First-principles data

With PBEsol, we obtain for the band of the O-H stretch of OH bonded to Mo (one mode per cell) at the reacting site after the step O-MoCl3(OH)* + H2O → O-MoCl2(OH)2* + HCl (earlier: MoCl5 binds at O-H and loses Cl as HCl, then H2O replaces the grafted group's Cl with OH, releasing HCl) on hydroxylated (101) face of α-cristobalite SiO2 with 4.9 OH nm⁻² present as single silanols (cell area 1.6 nm²) (remark: such values missed their lab check in r2SCAN+rVV10; the product may have lower forms) a wave number (harmonic) of 3584 cm⁻¹.
Calculations on the band of the bend of OH bonded to two Hf (the 3rd highest in wavenumber of 4 such; one mode per cell) at the reacting site before the step O-H* + HfCl4 → O-HfCl3* + HCl on a-HfO2 (6.7 OH/nm²) (cell area 1.2 nm²) with r2SCAN+rVV10 (remark: such values missed their lab check in r2SCAN+rVV10; one small patch, and a learned potential made the glass) yield a wave number (harmonic) of 722 cm⁻¹ and a harmonic wavenumber after deuteration (H → D) of 527 cm⁻¹.